First-principles data

BaPbNb<sub>2</sub>O<sub>6</sub> (#99)
functional: MACE-MPA-0 (machine-learned potential)
cell volume per atom: 14.2 A^3/atom

AlInO<sub>3</sub> (#161)
functional: SevenNet-l3i5 (machine-learned potential)
cell volume per atom: 10.6 A^3/atom